We ran hybrid DFT (HSE06) on an O atom (bonded to 3 Zr at 1.96 to 2.27 Å; 1.7 Å from the defect's centre; 0.5 Å into the amorphous ZrO2 from the interface) at an O vacancy (charge +2; 0.9 Å into the amorphous Al2O3 from the interface) in a stack of non-crystalline ZrO₂ layer over a non-crystalline Al₂O₃ underlayer (remark: one small model of the interface; includes a wider rearrangement of the stack; atoms move off their sites) and found that its intrinsic-atomic-orbital (IAO) charge of O (ground state) is -0.74 e.
We ran hybrid DFT (HSE06) on an added O atom (bonded to 1 H at 0.96 Å and 1 Si at 1.63 Å with an angle of 123°; 0.9 Å into the amorphous SiO2 from the Si/SiO2 interface at the channel's lower face) at a Si dangling bond (backed by two Si and one O) with added OH (charge 0; 0.7 Å into the amorphous SiO2 from the Si/SiO2 interface at the channel's lower face) in a stack of La-doped HfO2/SiO2 on Si(001) (remark: one small model of the interface) and found that its intrinsic-atomic-orbital (IAO) charge of O (ground state) is -0.83 e.